ZrAu4Al2 in I4/mmm, (110) surface, slab: large
functional: RPBE
DFT (RPBE) adsorption energy for O*: -0.87 eV

Sc2TiN3 in P-3m1, (10-12) surface
functional: RPBE
DFT (RPBE) adsorption energy for O*: 0.02 eV

Ge1 Pt3 Sm1(201) surface in P4/nmm
functional: RPBE
DFT (RPBE) adsorption energy for O*: 0.51 eV
ΔE_CO* (RPBE): -1.07 eV
RPBE adsorption energy difference ΔE_O − ΔE_CO: 1.58 eV

ordered Ni4In1.5Ga0.5N(001) surface in P2_1/m
functional: RPBE
DFT (RPBE) adsorption energy for O*: 0.69 eV
ΔE_CO* (RPBE): -1.31 eV
RPBE adsorption energy difference ΔE_O − ΔE_CO: 2.00 eV

Fe1 Ga1(11-20) surface in R-3m, slab: large
functional: RPBE
DFT (RPBE) adsorption energy for O*: -0.11 eV

LiNi3Sn2 in Pnnm, (001) surface
functional: RPBE
DFT (RPBE) adsorption energy for O*: 0.48 eV
ΔE_CO* (RPBE): -1.23 eV
RPBE adsorption energy difference ΔE_O − ΔE_CO: 1.71 eV

Au9 K2 Mg1(001) surface in P2/m
functional: RPBE
remark: relaxed again to a volume 8% larger than its try's
DFT (RPBE) adsorption energy for O*: 1.15 eV

Ga1 Se1 Zr1(001) surface in P4/nmm, slab: large
functional: RPBE
DFT (RPBE) adsorption energy for O*: 1.02 eV

Fe2 Pd5 Pt2(001) surface in C2/m, slab: large
functional: RPBE
DFT (RPBE) adsorption energy for O*: 2.03 eV

Au2 Y1(110) surface in I4/mmm
functional: RPBE
DFT (RPBE) adsorption energy for O*: 0.46 eV
ΔE_CO* (RPBE): -0.47 eV
RPBE adsorption energy difference ΔE_O − ΔE_CO: 0.92 eV

Hf7C5Bi4 in P-3m1, (0001) surface, slab: large
functional: RPBE
DFT (RPBE) adsorption energy for O*: 2.64 eV

Cd1 Ga3 Ge1 Y2(010) surface in Cmmm
functional: RPBE
DFT (RPBE) adsorption energy for O*: -1.01 eV

Cu1 O2 Ru1(01-12) surface in R-3m
functional: RPBE
remark: relaxed again to a volume 12% larger than its try's
DFT (RPBE) adsorption energy for O*: 1.20 eV
ΔE_CO* (RPBE): -1.93 eV
RPBE adsorption energy difference ΔE_O − ΔE_CO: 3.13 eV

PdTe3 in P-3m1, (0001) surface
functional: RPBE
DFT (RPBE) adsorption energy for O*: 1.80 eV
ΔE_OH* (RPBE): 1.06 eV
RPBE adsorption energy difference ΔE_O − ΔE_OH: 0.74 eV

Au2 C6 Si2 Ti9(0001) surface in R-3m, slab: large
functional: RPBE
DFT (RPBE) adsorption energy for O*: 2.51 eV

Au1 Pd1(112) surface in I4_1/amd, slab: large
functional: RPBE
DFT (RPBE) adsorption energy for O*: 2.06 eV
ΔE_OH* (RPBE): 1.02 eV
RPBE adsorption energy difference ΔE_O − ΔE_OH: 1.04 eV

Ag3Al2C in P63/mmc, (0001) surface, slab: large
functional: RPBE
DFT (RPBE) adsorption energy for O*: 1.91 eV

Tm2Re3Si4 in P21/c, (100) surface
functional: RPBE
DFT (RPBE) adsorption energy for O*: -2.08 eV
DFT (RPBE) adsorption energy for C*: 2.16 eV
RPBE adsorption energy difference E_ads(C) − E_ads(O): 4.24 eV

Ba1 In1 Pd1 Pt1 Tl1(112) surface in P4/nmm
functional: RPBE
DFT (RPBE) adsorption energy for O*: 0.41 eV
ΔE_CO* (RPBE): -1.08 eV
RPBE adsorption energy difference ΔE_O − ΔE_CO: 1.49 eV

Sc3HfP4 in Cmmm, slab: large
functional: RPBE
DFT (RPBE) adsorption energy for O*: 0.39 eV

eta-AuSn4(010) surface in Ccce
functional: RPBE
remark: relaxed again to a volume 9% larger than its try's
DFT (RPBE) adsorption energy for O*: 0.59 eV
ΔE_OOH* (RPBE): 3.66 eV
RPBE adsorption energy difference ΔE_O − ΔE_OOH: -3.06 eV

YPd4Cu6Au2 in Immm, (001) surface
functional: RPBE
DFT (RPBE) adsorption energy for O*: 0.70 eV
ΔE_CO* (RPBE): -0.91 eV
RPBE adsorption energy difference ΔE_O − ΔE_CO: 1.61 eV

Bi20 Cu12 K1 O24 Se10 Y2(001) surface in P4mm
functional: RPBE
DFT (RPBE) adsorption energy for O*: 0.56 eV
ΔE_CO* (RPBE): -0.80 eV
RPBE adsorption energy difference ΔE_O − ΔE_CO: 1.36 eV

Co3Ni2Ga in C2/m, (001) surface, slab: large
functional: RPBE
DFT (RPBE) adsorption energy for O*: 0.48 eV